Calculated properties

Compound & Space group & Method & Remark & Result \\
\hline
Ni3RhAl6 & Amm2 & r²SCAN & - & density of states N(E) averaged over approximately E$_F$ ± 0.4 eV 0.332 states/eV per atom; highest phonon frequency at q = 0 for the cell used in the calculation 401.6 cm-1; mixing enthalpy with respect to I4/mmm Ni$_2$Al$_3$ and I4/mmm Rh$_2$Al$_3$ 10.52 meV/atom \\
AlB2-type ScB2 & P6/mmm & mBEEF & - & density of states N(E) averaged over approximately E$_F$ ± 0.4 eV 0.274 states/eV per atom \\
monoclinic In$_2$SeY$_2$ & C2/m & GGA-PBEsol & - & density of states N(E) averaged over approximately E$_F$ ± 0.4 eV 0.289 states/eV per atom; highest phonon frequency at q = 0 for the cell used in the calculation 208.4 cm-1 \\
tetragonal HfPd$_6$TiZn$_4$ & I4/mmm & r²SCAN & - & density of states N(E) averaged over approximately E$_F$ ± 0.4 eV 0.501 states/eV per atom; highest phonon frequency at q = 0 for the cell used in the calculation 242.7 cm-1 \\
orthorhombic AlSn$_3$Ta$_2$ & Fmm2 & HSE & - & density of states N(E) averaged over approximately E$_F$ ± 0.4 eV 0.399 states/eV per atom; Voigt–Reuss–Hill shear modulus 55.90 GPa; Hill Young's modulus E$_H$ 141.1 GPa; highest phonon frequency at q = 0 for the cell used in the calculation 304.1 cm-1; ν$_{VRH}$ 0.262; longitudinal sound velocity v$_l$ (polycrystalline) 4.298 km s⁻¹ \\
Mn2Pd3Cu & P4/mmm & HSEsol & doubtful: it relaxed to a cell whose proportions differ from the given one's by over 8% & density of states N(E) averaged over approximately E$_F$ ± 0.4 eV 0.212 states/eV per atom; highest spin moment of any atom 4.439 μB \\
monoclinic SSe$_6$Ta$_2$TeW$_2$ & Cm & r²SCAN+D3(BJ) & - & density of states N(E) averaged over approximately E$_F$ ± 0.4 eV 0.433 states/eV per atom; highest phonon frequency at q = 0 for the cell used in the calculation 361.7 cm-1 \\
monoclinic GeLa & P2$_1$/m & GGA-PBEsol & - & density of states N(E) averaged over approximately E$_F$ ± 0.4 eV 0.804 states/eV per atom; highest phonon frequency at q = 0 for the cell used in the calculation 177.9 cm-1 \\
tetragonal Ga$_2$Ta & P4/mmm & sX-LDA & - & density of states N(E) averaged over approximately E$_F$ ± 0.4 eV 0.447 states/eV per atom \\
La2W4SiGe3C2 & I4mm & LAK & - & density of states N(E) averaged over approximately E$_F$ ± 0.4 eV 0.361 states/eV per atom \\
orthorhombic Li$_2$NaS$_9$ & Imm2 & MS1 & - & density of states N(E) averaged over approximately E$_F$ ± 0.4 eV 0.182 states/eV per atom \\
monoclinic PdTe$_5$ & P2/m & HSE & - & density of states N(E) averaged over approximately E$_F$ ± 0.4 eV 0.314 states/eV per atom \\